Compound & Symmetry & System & Method & Remark & Result \\
\hline
AlGaInP3 & Imm2 & - & rSCAN & doubtful: it includes the strain energy of another functional's geometry & formation energy -0.54 eV atom⁻¹ \\
Al8Cu3Pt & C222 & -0.75% isotropic strain within the (001) plane & PBEsol & - & density of states within about 0.4 eV of the Fermi energy 0.357 states/eV per atom; E(ε) − E(0) 1.077 meV atom⁻¹; mean biaxial stress (tension positive) -1.609 GPa \\